DFT results

Heusler GdPd₂In was studied in PBE, from the elastic constants, where its polycrystalline longitudinal sound velocity equals 3.61 km s⁻¹, its polycrystalline shear wave velocity vs equals 1.56 km s⁻¹ and its ΘD (elastic) equals 193 K.

Within r²SCAN, from the elastic constants, ZnAuF5 (P-1) is found to have a polycrystalline longitudinal sound velocity of 3.28 km s⁻¹, a polycrystalline shear wave velocity vs of 1.81 km s⁻¹ and a ΘD (elastic) of 231 K.

cubic CaHfF₆ was studied in r²SCAN, from the elastic constants, where its polycrystalline longitudinal sound velocity equals 5.15 km s⁻¹, its polycrystalline shear wave velocity vs equals 2.62 km s⁻¹ and its ΘD (elastic) equals 281 K.

Ba₂ZnSb₂ (Ibam) was studied in r²SCAN+rVV10, from the elastic constants, where its polycrystalline longitudinal sound velocity equals 3.39 km s⁻¹, its polycrystalline shear wave velocity vs equals 1.90 km s⁻¹ and its ΘD (elastic) equals 190 K.

Within r²SCAN, from the elastic constants, Y₃BiO₄Br₄ (P4mm) is found to have a polycrystalline longitudinal sound velocity of 3.30 km s⁻¹, a polycrystalline shear wave velocity vs of 2.01 km s⁻¹ and a ΘD (elastic) of 205 K.

Li4YbAs2 (R-3m) was studied in PBEsol, from the elastic constants, where its polycrystalline longitudinal sound velocity equals 4.36 km s⁻¹, its polycrystalline shear wave velocity vs equals 2.78 km s⁻¹ and its ΘD (elastic) equals 351 K.

RbCdAs (P6̄m2) was studied in r²SCAN+rVV10, from the elastic constants, where its polycrystalline longitudinal sound velocity equals 3.41 km s⁻¹, its polycrystalline shear wave velocity vs equals 1.99 km s⁻¹ and its ΘD (elastic) equals 201 K.

NaClF2 (P3121) was studied in r²SCAN, from the elastic constants, where its polycrystalline longitudinal sound velocity equals 3.55 km s⁻¹, its polycrystalline shear wave velocity vs equals 1.52 km s⁻¹ and its ΘD (elastic) equals 187 K.

MgAu₆Sb (P4/mmm) was studied in r²SCAN, from the elastic constants, where its polycrystalline longitudinal sound velocity equals 2.98 km s⁻¹, its polycrystalline shear wave velocity vs equals 0.83 km s⁻¹ and its ΘD (elastic) equals 99 K.

Within r²SCAN+rVV10, from the elastic constants, Lu₂I₃Cl₃ (R32) is found to have a polycrystalline longitudinal sound velocity of 1.67 km s⁻¹, a polycrystalline shear wave velocity vs of 0.84 km s⁻¹ and a ΘD (elastic) of 76 K.

Within r²SCAN+U, from the elastic constants, Na₃Mn₂SbO₆ (C2/m) is found to have a polycrystalline longitudinal sound velocity of 6.17 km s⁻¹, a polycrystalline shear wave velocity vs of 3.54 km s⁻¹ and a ΘD (elastic) of 511 K.

Within r²SCAN+rVV10, from the elastic constants, W₂KrTe₄ (P3̄m1) is found to have a polycrystalline longitudinal sound velocity of 2.58 km s⁻¹, a polycrystalline shear wave velocity vs of 1.50 km s⁻¹ and a ΘD (elastic) of 136 K.